MoSSe (P-6m2, No. 187), neutral V_Mo (next to 6 S), 24-atom host supercell
functional: SCAN
remark: doubtful: the moment doesn't fit the electron count, so bands are partly filled on this k-mesh
net spin moment of the cell: 2.708 μB
largest spin moment on one atom: 0.243 μB

AlLiK8P4 (C2/m, No. 12), Ge_P (8-fold site), 25% Ge substitution
functional: PBE
net spin moment of the cell: 1.027 μB
largest spin moment on one atom: 0.162 μB

RuTiO4 (Cmmm, No. 65), Ta_Ti, 1/4 substitution
functional: HSEsol
net spin moment of the cell: 7 μB
largest spin moment on one atom: 1.066 μB

GaCu2ScO4 (P-3m1, No. 164), Zn_Ga, 1/4 substitution
functional: r2SCAN
net spin moment of the cell: 1 μB
largest spin moment on one atom: 0.119 μB

GaInN2 (Pmc2_1, No. 26), neutral V_In, 32-atom host supercell
functional: RPBE
net spin moment of the cell: 3 μB
largest spin moment on one atom: 0.580 μB

Mg3CdF8 (P2/m), neutral Mg vacancy (site 2 of 2), 24-atom cell
functional: PBE+D3(BJ)
net spin moment of the cell: 2 μB
largest spin moment on one atom: 0.354 μB

CaFCl (P4/nmm, No. 129), neutral V_Cl, biaxially strained by +0.75% in the (001) plane, cell of 24 atoms
functional: HSE06@PBE
remark: doubtful
net spin moment of the cell: 1 μB

Li7BiO6 (R3), F substituting for O (5-fold site), 1 in 12
functional: PBEsol
net spin moment of the cell: 0.985 μB
largest spin moment on one atom: 0.159 μB

pyrochlore La2Ti2O7 (Fd-3m), Nb substituting for Ti, 1 in 8
functional: r2SCAN
net spin moment of the cell: 1 μB
largest spin moment on one atom: 0.396 μB

GeSi2O6 (C2, No. 5), Al_Si, 1/8 substitution
functional: WC
net spin moment of the cell: 1 μB
largest spin moment on one atom: 0.118 μB

Zr3HfO8 (Pmm2, No. 25), N_O (site 6 of 6), 1/16 substitution
functional: PBE
net spin moment of the cell: 1 μB
largest spin moment on one atom: 0.518 μB

TaCrO4 (Cmmm, No. 65), neutral Ta_Cr, biaxial ε_∥ = -3% on (001) ≡ {001}_tet, 24 atoms/cell
functional: PBEsol
remark: doubtful: the moment doesn't fit the electron count, so bands are partly filled on this k-mesh
net spin moment of the cell: 10.45 μB
largest spin moment on one atom: 2.884 μB

KZnAs (P63/mmc), neutral As vacancy, 24-atom cell
functional: HSE06
remark: doubtful
net spin moment of the cell: 0.500 μB
largest spin moment on one atom: 0.035 μB

Mg3ZnO4 (C2/m), neutral Zn vacancy, 32-atom cell
functional: PBE+D3
net spin moment of the cell: 1.961 μB
largest spin moment on one atom: 0.173 μB

MgCaF4 (P4/mmm, No. 123), Na_Ca, 1/4 substitution
functional: PBE
net spin moment of the cell: 0.913 μB
largest spin moment on one atom: 0.056 μB

In4P3As (P1, No. 1), Pb_In (site 1 of 4), 1/16 substitution
functional: LDA
remark: doubtful
net spin moment of the cell: 0.000 μB
largest spin moment on one atom: 0.000 μB

NbTaLi2O6 (R3, No. 146), W_Ta, 1/4 substitution
functional: LAK
remark: doubtful
net spin moment of the cell: 0.333 μB
largest spin moment on one atom: 0.237 μB

GaAl5P6 (Cm), neutral Al vacancy (site 1 of 5), 36-atom cell
functional: PBEsol+D3(BJ)
remark: doubtful: the moment doesn't fit the electron count, so bands are partly filled on this k-mesh
net spin moment of the cell: 1.208 μB
largest spin moment on one atom: 0.203 μB

Al4As3P (P-43m), Sn substituting for Al, 1 in 16
functional: r2SCANh
remark: doubtful
net spin moment of the cell: 0.000 μB
largest spin moment on one atom: 0.000 μB

SiO2 (R32, No. 155), Sb_Si, 1/9 substitution
functional: PBE
net spin moment of the cell: 1.001 μB
largest spin moment on one atom: 0.215 μB

ZnV2O6 (C2), neutral O vacancy (site 3 of 3), 36-atom cell
functional: PBE
net spin moment of the cell: 2 μB

SnGe3Si8 (P3m1, No. 156), P_Si (site 4 of 8), 1/24 substitution
functional: r2SCAN+rVV10
remark: doubtful
net spin moment of the cell: 0.333 μB
largest spin moment on one atom: 0.012 μB

ringwoodite (Mg2SiO4), In_Si, 1/4 substitution
functional: BLYP
net spin moment of the cell: 1 μB
largest spin moment on one atom: 0.175 μB

2H-PbI2, neutral V_I, biaxially strained by -3% in the (0001) plane, cell of 27 atoms
functional: LDA
remark: doubtful: the moment doesn't fit the electron count, so bands are partly filled on this k-mesh
net spin moment of the cell: 0.749 μB
largest spin moment on one atom: 0.049 μB